{"compound": "WCuAl", "space_group": "P3112", "system": "(0001) surface, 6.4 Å film", "method": "DFT-HSE06", "work function [eV]": 4.57}
{"compound": "orthorhombic Zr2Zn3Ga3", "space_group": "Pmmm, orthorhombic", "method": "DFT-r2SCAN", "lattice constant a [Å]": 3.991, "lattice constant b [Å]": 4.036, "lattice constant c [Å]": 8.161}
{"compound": "kesterite copper zinc tin selenide", "space_group": "I-4, tetragonal", "system": "I on the Se site (I_Se), site fraction 1/20", "method": "DFT-PBEsol", "remark": "doubtful", "substitution energy [eV]": 0.49}
{"compound": "hexagonal MnCo3", "space_group": "P-6m2, hexagonal", "system": "(11-20) surface, 3.7 Å thick", "method": "DFT-HSE06", "calculated band gap [eV]": 0.00}